Simulation summary

formula & space group & system & functional & distance from the Er atom to its nearest neighbour, As (charge 0) [Å] & displacement of the Er atom from the lattice site (charge 0) [Å] \\
\hline
ordered AlSb$_{0.5}$As$_{0.5}$ & P-4m2, tetragonal & Er atom occupying an Al lattice site (Er$_{Al}$), alloy with an ordered atomic arrangement & HSE06 & 2.74 & 0.22 \\